First-principles data

r2SCAN ΔSCF on HSE06 geometries gives an added Sb atom (bonded to 3 C at 2.14 to 2.19 Å; 0.3 Å into the 4H-SiC from the interface at the Si face (0001) of 4H-SiC) at a Si dangling bond (backed by three C) with Sb in place of the Si (charge 0; 0.3 Å into the 4H-SiC from the interface at the Si face (0001) of 4H-SiC) in a stack of SiO2/4H-SiC structure with polar interfaces (remark: atoms' shifts narrowly missed their lab check; one small model of the interface) a difference of the Sb 3d binding energy from that of gaseous SbH3 (the solid's counted from the valence band maximum of 4H-SiC, and the gas's from the vacuum level) of -8.11 eV.